{"compound": "EtSH adsorbed on Ir(111), with a quarter layer of O in fcc hollows (2×2)", "system": "coverage 0.98 × 10¹⁴ cm⁻², molecular state", "method": "r2SCAN+rVV10", "net Bader charge on the adsorbate [e]": 0.30, "work function change on adsorption [eV]": -1.14}
{"compound": "C2H2 adsorbed on bare Mo(110)", "system": "coverage 0.89 per nm², intact", "method": "r2SCAN+rVV10", "remark": "some Bader basins are ill defined", "net Bader charge on the adsorbate [e]": -1.23}
{"compound": "CH3C(CH3)CH3 adsorbed on Ru(10-15)", "method": "rev-vdW-DF2", "net Bader charge on the adsorbate [e]": -0.09, "work function change on adsorption (one adsorbate per 1.35 nm²) [eV]": -0.63, "highest harmonic wavenumber of the adsorbate [cm-1]": 3028}
{"compound": "CF4 on alpha-cristobalite SiO2(101) bearing 4.9 surface Si-CH3 groups per nm²", "system": "coverage 0.61 × 10¹⁴ cm⁻², molecular state", "method": "r2SCAN+rVV10", "net Bader charge on the adsorbate [e]": -0.02, "vacuum level shift on adsorption [eV]": 0.02}
{"compound": "cyclo[CCH(O)CH2CH2CCHCHCH] surface species on rhodium (111)", "method": "rev-vdW-DF2", "net Bader charge on the adsorbate [e]": -0.71, "work function change on adsorption (one adsorbate per 1.01 nm²) [eV]": -0.99, "highest harmonic wavenumber of the adsorbate [cm-1]": 3060}
{"compound": "SiH2I2/Cu(111), clean surface", "system": "coverage 1.14 × 10¹⁴ cm⁻², molecular state", "method": "r2SCAN+rVV10", "remark": "partly dissociated, with a bond stretched by over 18%; at best metastable, as a reacted form is lower in r2SCAN+rVV10", "net Bader charge on the adsorbate [e]": -0.34, "work function change on adsorption [eV]": -0.43}
{"compound": "W((CH3)3CN)(N(CH3)2) adsorbed on W(110)", "method": "rev-vdW-DF2", "net Bader charge on the adsorbate [e]": -0.76, "work function change on adsorption (one adsorbate per 1.14 nm²) [eV]": -1.29, "highest harmonic wavenumber of the adsorbate [cm-1]": 3007}
{"compound": "AlCl3 adsorbed on TiN(111), with a full layer of F in the places of the next N", "system": "coverage 1.08 per nm², intact", "method": "r2SCAN+rVV10", "remark": "an idealized termination; at best metastable, as a reacted form is lower in r2SCAN+rVV10", "net Bader charge on the adsorbate [e]": 0.05, "work function change on adsorption [eV]": 1.27}
{"compound": "Ni(tmeda)(C2H5)Cl adsorbed on Al/Ni-terminated NiAl(110)", "system": "tmeda: tetramethylethylenediamine", "method": "rev-vdW-DF2", "net Bader charge on the adsorbate [e]": -0.06, "work function change on adsorption (one adsorbate per 1.64 nm²) [eV]": -1.66, "highest harmonic wavenumber of the adsorbate [cm-1]": 3071}
{"compound": "atomic Cl on the F-terminated Si(111) surface, with every outermost Si atom capped by one F", "system": "coverage of 0.87 nm⁻²", "method": "r2SCAN+rVV10", "remark": "an idealized termination; a bond of the surface opens", "net Bader charge on the adsorbate [e]": -0.72, "vacuum level shift on adsorption [eV]": -0.09, "magnitude of the adsorbate's Hirshfeld spin moment [μB]": 0.07}
{"compound": "CF3 adsorbed on amorphous HfO2 with 6.7 OH per nm²", "system": "coverage 0.84 per nm², intact", "method": "r2SCAN+rVV10", "remark": "one small patch, and a learned potential made the glass", "net Bader charge on the adsorbate [e]": 0.49, "vacuum level shift on adsorption [eV]": 0.21, "magnitude of the adsorbate's Hirshfeld spin moment [μB]": 0.00}